Calculated properties

Task: estimate the LAK on r2SCAN geometries result for a Zn atom (bonded to 4 O; 2.50 Å from the defect) at interstitial H (charge -1; as a hydroxyl; nearest metals Zn at 2.5 Å, Zn at 2.5 Å, In at 2.6 Å, Ga at 2.7 Å and Ga at 2.9 Å) in amorphous InGaZnO4 with a low mass density of 5.53 g cm⁻³ (remark: such values missed their lab check; a learned potential made the glass; metals trap two of the electrons, and in HSE06 such forms are almost never as stable as charge +1).
Answer: ⁶⁷Zn quadrupole coupling C_Q (eQV_zz/h) -14.8 MHz

Q: What does HSE06 on r2SCAN geometries give for a Zn atom (bonded to 4 O; 3.73 Å from the defect) at an O vacancy holding two H (charge +2; as one H on metal and a hydroxyl; the missing O was bonded to 3 In and 1 Zn; nearest metals Zn at 1.9 Å, In at 2.0 Å, In at 2.3 Å, In at 2.9 Å and Zn at 3.7 Å) in amorphous In-Ga-Zn oxide (In:Ga:Zn = 1:1:2) (remark: such values missed their lab check; a learned potential made the glass)?
A: The ⁶⁷Zn quadrupole coupling C_Q (eQV_zz/h) is -38.4 MHz.

Task: estimate the HSE06 on r2SCAN geometries result for a Zn atom (neighbours O at 1.89, 2.11, 2.15 and 2.15 Å; H at 1.85 Å; nearest metal Ga at 2.89 Å; 1.85 Å from the defect) at an O vacancy holding two H (charge +2; as one H on metal and a hydroxyl; the missing O was bonded to 2 In and 2 Zn; nearest metals Zn at 1.9 Å, In at 2.2 Å, In at 2.2 Å, Zn at 2.6 Å and Zn at 3.5 Å) in amorphous In-Ga-Zn-O (In:Ga:Zn = 2:1:1) (remark: such values missed their lab check; a learned potential made the glass; the sign means little, as η is near 1).
Answer: ⁶⁷Zn quadrupole coupling C_Q (eQV_zz/h) -24.9 MHz and asymmetry parameter η of the electric field gradient tensor 0.99

Task: estimate the r2SCAN result for a Zn atom (bonded to 4 O; 3.03 Å from the defect) at an O vacancy (charge +2; the missing O was bonded to 2 Ga and 2 Zn; nearest metals Ga at 1.8 Å, Zn at 2.3 Å, Zn at 2.6 Å, Ga at 2.6 Å and Zn at 3.0 Å) in amorphous Ga-Zn oxide (Ga:Zn = 2:1) (remark: such values missed their lab check; a learned potential made the glass; includes a lasting rearrangement of the glass).
Answer: ⁶⁷Zn quadrupole coupling C_Q (eQV_zz/h) -20.6 MHz and asymmetry parameter η of the electric field gradient tensor 0.70